Simulation summary

oxygen interstitial close to the amorphous ZrO2/amorphous SiO2 interface, site in a-ZrO2 at 0.6 Å from interface no. 1, bound to 2 O in the +2 state and to 2 Si plus 1 Zr in the -2 state by TASK (remark: one site in one model; a metastable level in HSE06; includes a wider rearrangement of the stack; the defect moves or rebonds away from this site; not converged with the cell's size; its depth differs with its charge; the same calculation in HSE06 missed its lab check) => (0/-1) charge transition level above the VBM of amorphous ZrO2 1.33 eV
Rh (Fm-3m), bromine atoms randomly occupying rhodium lattice sites, c = 5.8/100 per lattice site by LDA on PBEsol geometries => DOS at E_F 1.3 states/(eV atom)
NiCl2(a) → NiCl(a) + Cl(a) on Si-terminated NiSi2(111) predosed to a coverage of 7.8 H atoms/nm², in-plane cell area 1.15 nm² by RPBE//rev-vdW-DF2 (remark: the layer rearranges into a higher form than its reference, and a lower one may exist) => transition-state energy referenced to the vapor-phase reactant -0.93 eV, ΔE_a,app (covered − clean), with gas-phase reference states 1.25 eV
a Si vacancy near the interface of SiO2 on 4H-SiC(11-20), 5.3 Å into the 4H-SiC from interface 1, at a site bonded to 4 C by HSE06 (remark: one site in one model) => net spin polarization N↑ − N↓ in charge state -1 3 μB, R_min(C-C) across the vacancy (charge -1) 3.31 Å, Hirshfeld spin population of the most spin-polarized atom, C, charge state -1 0.49 μB
fluorinated wurtzite ZnO(10-10), with 11.9 F per nm², ligand transfer F* + SiHCl3 → Cl* + SiHFCl2, which hands Cl to a top Zn atom (originally bonded to 4 F and 1 O), 1.34 nm² cell by RPBE//r2SCAN+rVV10 (remark: not checked against measurements; the surface is metastable, as it has a lower form) => binding energy of the reactant on the surface before reaction (negative if bound) 0.38 eV
amorphous In-Ga-Zn-O (In:Ga:Zn = 1:3:6), Ga atom (bonded to 4 O; 3.36 Å from the defect) at interstitial H (charge -1; as a hydroxyl; nearest metals Zn at 2.3 Å, Zn at 2.3 Å, Zn at 2.6 Å, Zn at 2.7 Å and In at 2.8 Å) by HSE06 on r2SCAN geometries (remark: such values missed their lab check; a learned potential made the glass; metals trap two of the electrons, and in HSE06 such forms are almost never as stable as charge +1) => nuclear quadrupole coupling constant C_Q of ⁷¹Ga -19.9 MHz
a-SiC:H (42 at.% H, Si40C44H60), reaction Si-C + CH3OH → Si-OCH3 + H-C of one molecule with one Si-C bond, at one 1.91 Å bond picked for a low transition state, with the attacked Si bonded to 1 H and 3 C, and the leaving C to 1 H and 3 Si at angles of 101°, 103° and 131° to the bond, at the transition state by r2SCAN+rVV10 (remark: the glass is a bond-switching model) => net atomic charge on the attacked Si (Bader) 2.68 e, Bader charge of the leaving carbon -1.83 e, atoms-in-molecules (AIM) net charge of the molecule's oxygen -1.34 e, partial charge (Bader) on the transferred H 0.66 e
tetragonal (P42/nmc) HfO2 with Mg on 3.12% of the cation sites, compensating vacancies on 1.56% of the O sites and uncompensated vacancies on 1.56% of the O sites, stress-free, one quasi-random Hf31MgO62 cell by LDA (remark: the same calculation in r2SCAN+rVV10 missed its lab check; the tetragonal cell is distorted, and is tetragonal only on average) => energy above the polar orthorhombic phase (Pca2_1) 46.0 meV per formula unit
reactant complex of the gas-phase addition WOF4 + SiH3N(CH3)2 → W(N(CH3)2)(SiH3O)F4, total electron spin 0 by PBE0-D3(BJ)//ωB97X-D3(BJ) (remark: not checked against measurements) => enthalpy relative to the separated reactants at 298 K -53.0 kJ/mol
alpha-Al2O3 (R-3c), Ga–C complex (Ga_Al–C_Al), charge 0, spin 1/2, about C1 symmetry, nucleus: C with 3 O at 1.38 to 1.39 Å, part of the defect and with the most spin by HSE06 (remark: this charge is never the stable one) => A_iso(¹³C) 368 MHz, ¹³C anisotropic hyperfine parameter b (A∥ = a + 2b) 79.7 MHz, spin density integrated over the atom's Voronoi cell 0.668 electrons, spin-up minus spin-down s occupation in the atom's PAW sphere 0.061 electrons, N_p↑ − N_p↓ in the atom's PAW sphere 0.395 electrons
uncoated TiN(100) substrate, ordered monolayer of the phosphonic acid C12H24F3O3P (R-PO(OH)2 → RPO3H* + ½ H2, R = 12,12,12-trifluorododecyl), coverage 3.74 molecules nm⁻², 1 per surface cell by rev-vdW-DF2 (remark: this kind of calculation missed its lab check; such tilts were far too large) => tail-group tilt (from surface normal) 49 °
AuAl2 (Fm-3m), Rh substituting for Au (Rh_Au), Δμ_i ≤ 0 and vacancy E_f ≥ 0 as the only bounds on the rich limits, no limits from other compounds by r2SCAN (remark: not checked against measurements) => dissolution energy of Rh from bulk Rh (Au-rich) -0.85 eV, dissolution energy of Rh from bulk Rh (Al-rich) -2.30 eV
complex of one oxygen vacancy and 2 hydrogen atoms near the interface of orthorhombic-phase HfO2(100) on amorphous SiO2, at a depth of 0.7 Å in orthorhombic HfO2, measured from interface 1 by HISS (remark: one site in one model; the same calculation in HSE06 missed its lab check) => E(+2/0) − E_v, orthorhombic HfO2 5.01 eV, E(0/-1) − E_v, orthorhombic HfO2 6.52 eV
ZnInGaO4 (R3m), Co substituting for Zn (Co_Zn), modeled as ordered, net defect charge +1 e, 2S = 4, defects at 1 × 10²⁶ m⁻³, scattering by free carriers omitted by r2SCAN + T-matrix and Boltzmann transport (remark: this method missed its lab check on dopants that give free carriers; the defect's scattering is probably a little low; leaves out scattering by the defect's spin or reorientation; the change in the bonds probably reaches beyond the atoms calculated; the real, disordered material conducts heat much less well) => mean phonon relaxation rate due to defect scattering at 0.5 THz 0.0035 ns⁻¹, mean phonon relaxation rate due to defect scattering at 1 THz 0.073 ns⁻¹, mean phonon relaxation rate due to defect scattering at 1.5 THz 0.62 ns⁻¹, mean phonon relaxation rate due to defect scattering at 2 THz 3.1 ns⁻¹, mean phonon relaxation rate due to defect scattering at 3 THz 31 ns⁻¹, mean phonon relaxation rate due to defect scattering at 4 THz 22 ns⁻¹
amorphous In-Ga-Zn-O (In:Ga:Zn = 3:2:1), Zn atom (bonded to 3 O; to 4 O without the defect; 1.86 Å from the defect) at an O vacancy (charge 0; the missing O was bonded to 1 In, 1 Ga and 2 Zn; nearest metals In at 1.7 Å, Zn at 1.9 Å, Zn at 2.2 Å, Ga at 2.6 Å and In at 3.6 Å) by r2SCAN (remark: such values missed their lab check; a learned potential made the glass; includes a lasting rearrangement of the glass) => ⁶⁷Zn NQCC (C_Q) 20.6 MHz, asymmetry parameter η of the electric field gradient tensor 0.71
La interstitial in a-Zn2SiO4, +3 charge state, average over supercells by r2SCAN+rVV10 on r2SCAN geometries (remark: not checked against measurements; a learned potential made the glass; a lower path may be missing) => energy barrier to migrate 10 Å from the most stable site 3.57 eV
reaction Cu(Me-amd)* → Cu(CH3NC(CH2)NCH3)* + H* on Al/Cu-terminated θ-CuAl2(101), Me-amd: N,N'-dimethylacetamidinate by RPBE//rev-vdW-DF2 (remark: this method puts whole depositions too far uphill) => energy of reaction with all species adsorbed separately 0.91 eV
fluorinated m-HfO2(-111), F areal density 18.3 × 10¹⁴ cm⁻², ligand transfer F* + SnCl4 → Cl* + SnFCl3, which hands Cl to a top Hf atom (originally bonded to 5 F and 3 O), surface area of 1.31 nm² per cell by HSE06-D3(BJ)//r2SCAN+rVV10 (remark: r2SCAN+rVV10 missed its lab check on barriers; a higher saddle may lie on the way; a lower path may exist; a more strongly bound state lies off this path; the saddle may be that of another motion; the starting site has a lower form; the surface is metastable, as it has a lower form) => overall barrier height with desorption, max(E_j − E_i) for state j after state i 1.40 eV
P42/mnm bct GaN (100) film, free-standing, 6 cation layers, Miller indices referred to a 5.5 × 5.5 × 3.2 Å cell, 2×1 surface cell, 4 H2O adsorbed per 35 Å² cell on each surface by r2SCAN+rVV10 (remark: not checked against measurements) => average bond length in cation layer 1 from the surface (averaged over both surfaces) 1.915 Å, average bond length in cation layer 2 from the surface (averaged over both surfaces) 1.942 Å, average bond length in cation layer 3 from the surface (averaged over both surfaces) 1.944 Å
β-Si3N4(0001) with 6.0 NH2/nm² and 6.0 NH/nm², band of the Si-N stretch of NH2 bonded to Hf and Si (4 modes per cell) at the reacting site before the step N-H* + N-HfCl3* → (N)2HfCl2* + HCl (earlier: HfCl4 binds at N-H and loses Cl as HCl), in-plane cell area of 1.5 nm² by PBEsol (remark: not checked against measurements) => I_IR per cell (E ⊥ surface) 130 km/mol
cyclo[CH2CH2CH2CH2CH2] surface species on platinum (111) by r2SCAN+rVV10//rev-vdW-DF2 (remark: the same calculation in rev-vdW-DF2 missed its lab check on binding energies) => harmonic ΔG_ads at 200 °C, 10 Pa 0.34 eV, harmonic ΔG_ads at 300 °C, 10 Pa 0.58 eV, harmonic ΔG_ads at 400 °C, 10 Pa 0.82 eV
β-ZrF4(100) with one added ZrF4 unit, ligand transfer F* + AlCl(CH3)2 → Cl* + AlF(CH3)2, which hands Cl to the added Zr atom (originally bonded to 6 F; already with 2 Cl in place of as many F), 1.54 nm² cell by ωB97M-V//r2SCAN+rVV10 (remark: r2SCAN+rVV10 missed its lab check on barriers; a higher saddle may lie on the way; a lower path may exist; the barrier may be largely the molecule's release from another site) => reaction barrier with respect to the adsorbed reactant 1.20 eV, energy of the transition state relative to the isolated reactants -0.52 eV, E_TS − E_products(ads) 0.37 eV, overall barrier height with desorption, max(E_j − E_i) for state j after state i 1.92 eV
amorphous indium-gallium oxide (1:2 In:Ga), O atom (bonded to 3 Ga; 3.28 Å from the defect) at an O vacancy with one H 3.4 Å away (charge +1; as H on metal; the missing O was bonded to 1 In and 3 Ga; the metals nearest to the vacant site are Ga at 1.8 Å, Ga at 2.0 Å, Ga at 2.2 Å, In at 2.7 Å and Ga at 3.3 Å) by HSE06 on r2SCAN geometries (remark: such values missed their lab check; a learned potential made the glass) => electric quadrupole coupling constant C_Q of the O-17 nucleus 5.42 MHz
monoclinic Ga2O3, vacancy–In complex (Vac_O–In_Ga), charge +1, spin 1/2, on the Ga site with 4 O at a mean 1.84 Å and the O site with 3 Ga at a mean 1.91 Å, about Cs symmetry, nucleus: O with 4 Ga at 1.92 to 2.08 Å, 3.99 Å from the atom with the most spin by r2SCAN on HSE06 geometries (remark: this charge is never the stable one) => spin density integrated over the atom's Voronoi cell 0.024 electrons
I on one Si site 0.6 Å below the Si-terminated hexagonal MoSi2(10-11) surface, optimized geometry has I off its nominal site by BEEF-vdW on rescaled rev-vdW-DF2 geometries (remark: the same calculation in rev-vdW-DF2 missed its lab check on pure metals) => I_Si defect formation energy with chemical potentials fixed by gas-phase HI minus ½ H2 for I and the elemental solid for Si -0.50 eV, energy of the impurity at this site relative to the same kind of site 4.5 Å deep (negative means more stable here) -5.21 eV
short-circuited Ir(111)/Hf0.5Zr0.5O2(111)/Ir(111) capacitor with the film in the ferroelectric Pca2_1 phase, 6 cation planes thick, ordered alloy, fcc Ir strained to fit the film, abrupt single-domain model, polarization counted from cubic fluorite, with 1 O removed for each outermost cation at its top interface, polarized toward the top interface, at the interface that the polarization points away from by r2SCAN+rVV10 (remark: not checked against measurements) => interlayer spacing between the last cation layer of the film and the first electrode layer 2.92 Å, interface-plane rumpling on the electrode side 0.14 Å, areal charge density σ of the nearer electrode half from Bader analysis 0.52 e/nm², Bader atomic charge averaged over the film's outermost O atoms -1.22 e, maximum protrusion of film oxygen beyond the film's outermost cations 0.98 Å
regular In–O bond, near-interface, Al2O3 on In0.5Ga0.5As(001) with cation termination, 0.5 Å into the amorphous Al2O3 from interface 1, the upper cation-terminated (001) face of In0.5Ga0.5As against Al2O3, total charge 0, reaction: In-O + H2O → In-OH + H-O by RPBE + transition-state theory with a kT/h prefactor (remark: one path at one site in one model; not checked against measurements) => log10 of the forward rate constant (s⁻¹) from the ZPE-corrected barrier at 125 °C 7.2, log10 of the forward rate constant (s⁻¹) from the ZPE-corrected barrier at 400 °C 9.7
a single Hf adatom on Zn(0001) by transition-state theory on r2SCAN+rVV10 (remark: this method missed its lab check on barriers) => hop frequency per pathway in the easiest direction at 25 °C 0.019 s⁻¹, hop frequency per pathway in the easiest direction at 100 °C 15 s⁻¹, hop frequency per pathway in the easiest direction at 250 °C 27000 s⁻¹, hop frequency per pathway in the easiest direction at 400 °C 1.8e+06 s⁻¹
RuAl (Pm-3m), Br trapped at a vacancy of Ru, Br next to 8 Al and 6 Ru by PBEsol on rescaled r2SCAN geometries (remark: not checked against measurements; the small cell strains the interstitial, raising its energy) => binding energy of interstitial bromine to the vacancy excluding ZPE (positive for attraction) 5.26 eV, trapping energy of interstitial bromine at the vacancy (positive if trapping is favourable, including r2SCAN zero-point energy) 5.30 eV
Si(OEt)4 adsorbed on Si0.5Ge0.5(100), with OH on each dimer's Si and H on its Ge, on alternate sides of the row, adsorbed without dissociation, 0.82/nm² by r2SCAN+rVV10 (remark: one random arrangement of the alloy) => deformation energy of the surface 0.11 eV, E_def(adsorbate) 0.16 eV, E_int between the deformed adsorbate and surface -1.28 eV, nonlocal correlation contribution to the adsorption energy (dispersion) -0.51 eV
zinc-blende ZnTe, vacancy–P complex (Vac_Zn–P_Te), minimum-energy configuration at every charge state by r2SCAN (remark: the pair may not be bound; not checked against measurements) => double acceptor level (2-/-) above E_v 0.23 eV, pressure coefficient of the (-1/-2) charge transition level with respect to the valence band edge -84 meV/GPa, pressure coefficient of the depth of the (-1/-2) charge transition level below the conduction band edge 185 meV/GPa
NbAl3 (I4/mmm), D022 structure, uniaxial tension along [100] at a constant hydrostatic pressure of 4 GPa, all other stress components relaxed, stress and strain measured from the hydrostatic state by r2SCAN => lowest vibrational frequency of a small supercell strained 10% in tension (rigid translations removed, imaginary shown as negative) 3.26 THz, lowest vibrational frequency of a small supercell strained 12.5% in tension (rigid translations removed, imaginary shown as negative) 2.65 THz